Computed values

atomic H on the Mo/Si-terminated tetragonal MoSi2(110) surface, weakest-bound H at 9.3 atoms/nm² (5/cell), most stable site, others still adsorbed by rev-vdW-DF2 (remark: metastable, as a structure with two adatoms bonded lies lower) => frozen-host frequency of the lowest-lying of the three vibrational modes of the hydrogen atom 563 cm^-1, wavenumber ν̃ of the second highest of three localised hydrogen vibrations in a static lattice 843 cm^-1, frequency ν of the stiffest of the three localized H modes with the host held fixed 1499 cm^-1